MnHf<sub>8</sub>Te<sub>6</sub> (space group Pmmn) by DFT-r2SCAN (remark: the magnetic order is undecided) => net spin moment 0.0 Bohr magnetons per atom
CuMnCl<sub>3</sub> (space group C2/c) by r2SCAN+U => net spin moment 0.0 Bohr magnetons per atom